- Co3 Pt5 (space group Cmmm): r2SCAN calculated density 17.1 g/cm³
- Nb2 Ni1 S5 (space group Cmcm): r2SCAN+rVV10 calculated density 4.27 g/cm³
- indium monosulfide (InS) (space group I4/mmm): r2SCAN calculated density 5.46 g/cm³; vs experimental value: InS (Pnnm): density 5.18 g/cm³
- Ba2 Ca1 Mo1 O6 (space group C2/m): r2SCAN calculated density 5.70 g/cm³